Computed values

Calculations on a two-dimensional crystal of ordered InTe$_{0.5}$Se$_{0.5}$ with LDA (remark: doubtful: it includes the strain energy of another functional's geometry) yield an energy of formation of -0.3 eV per atom.

With PBE, we obtain for TiMoC (No. 156) a volume of 13 Å³ per atom.